Compound & Method & Near-Fermi-level density of states (DOS, window half-width ≈ 0.2 eV) [states/eV per atom] & Average electron speed at the Fermi level [10⁵ m/s] & DOS spin polarization near EF [%] & Largest atomic spin magnetic moment [μB] & observed \\
\hline
alpha-Fe & TPSS & 1.034 & 3.601 & 6.46 & 2.441 & ordered moment = 2.175 μB (α, for Fe, 300 K, spin moment) \\